Calculated properties

crystal  space group  case  functional  remark  result
amorphous gallium-zinc oxide (1:1 Ga:Zn)  -  Ga atom (bonded to 4 O; 2.55 Å from the defect) at an O vacancy (charge +2; the missing O was bonded to 2 Ga and 1 Zn; nearest metals Ga at 1.8 Å, Zn at 2.5 Å, Ga at 2.6 Å, Ga at 2.7 Å and Ga at 3.4 Å)  r²SCAN  such values missed their lab check; a learned potential made the glass; includes a lasting rearrangement of the glass  quadrupole coupling C_Q of ⁷¹Ga 20.8 MHz; field-gradient asymmetry η 0.37
RhAl (rhodium aluminide)  #221  randomly placed Ti atoms on Al sites, 6% of Al sites, equivalent to 2.8 per 100 total lattice sites  PBEsol  -  density 8.23 g/cm³; volume change from the perfect crystal with as many sites (uncertain by 0.5 points or more) 0.9 %